Simulation summary

Within PBE, ordered SiS0.5Se1.5 [C2] is found to have a formation energy from the elements of -0.47 eV/atom.
Within WC, ZnPt2In3 [R3m] is found to have a formation energy from the elements of -0.39 eV/atom.